Calculated properties

Compound; Space group; Case; Method; Remark; E_f [eV per atom]
AlInMnNi; No. 99; 3 + 3 superlattice; DFT (PBE); -; -0.19
Na2BiSbS3Te; No. 8; 1 + 1 superlattice; DFT (PBE); -; -0.63
NbMoSe2S2; No. 187; 2 + 2 superlattice; optB88-vdW; doubtful: it includes the strain energy of another functional's geometry; -0.95
ZnSnSe2; Pm; -; DFT (PBEsol); -; -0.42